DFT results

Formula  Symmetry  Method  Formation energy [eV per atom]
Y2Cu3InGa4  No. 115  r2SCAN meta-GGA  -0.5
Mo2Ni3Pt3  No. 71  r2SCAN meta-GGA  -0.2
Y2ScAuC  No. 123  r2SCAN meta-GGA  -0.6
Mg2RhPt3Si4  No. 115  r2SCAN meta-GGA  -0.7
Cs2AuI4  No. 123  r²SCAN+rVV10  -1.0
YIrInGa4  P4/mmm  r2SCAN meta-GGA  -0.6
YZrGa3  No. 63  r2SCAN meta-GGA  -0.7
Ca2Au4InSi3  No. 115  r2SCAN meta-GGA  -0.5
Na2HgNiF6  No. 14  r²SCAN+U  -2.4
Zr3Ni6Si2  No. 229  r2SCAN meta-GGA  -0.7
Sc3PdAu2In3  P-62m  r2SCAN meta-GGA  -0.8
Y3CBi  No. 65  r2SCAN meta-GGA  -0.7
C20H12FIO2S  No. 2  r²SCAN+rVV10  -0.1
Sr2Mg6Ge3  No. 189  r2SCAN meta-GGA  -0.4
PuSnBr5  P21/m  r²SCAN+rVV10  -1.4
Cs2Ce(BO3)2  No. 166  r2SCAN meta-GGA  -2.8